With HSE06 hybrid DFT, we obtain for ordered Sr1.5Ca0.5NCl (space group Cm) a theoretical band gap of 2.98 eV. Calculations on Mg4CdSe5 (space group Cmc21) (temperature: 300) with derived from AMSET without the carriers' screening of phonons (r2SCAN's bands fitted to HSE06's, with spin-orbit coupling), and from the phonons' Boltzmann equation (r2SCAN) yield a peak figure of merit with electrons at 900 K for the lattice scaled from 300 K of 0.163. With ensemble Monte Carlo (on r2SCAN's valleys corrected by HSE06, with an input set by hand), we obtain for pyrochlore lutetium dititanate (bands: hse06, direction: fastest, kelvin: 300, field: 300, length: 50, mass: 1.75) (remark: with an input chosen by hand, with imaginary phonons left out) a maximum drift velocity of electrons of 0.52 10⁷ cm/s, a field at which electrons reach 90% of their maximum velocity of 1600 kV/cm, a fall of the electrons' velocity between the field of its maximum and twice that field of 8 %, a drift velocity of electrons at 300 kV/cm of 0.23 10⁷ cm/s, a mean energy of electrons at 300 kV/cm of 0.052 eV and a mean velocity of electrons over their first 50 nm at 300 kV/cm of 0.229 10⁷ cm/s. With r2SCAN+rVV10, we obtain for Rb2SiP2 (space group Ibam) a magnetic moment of 0.00 μB per atom.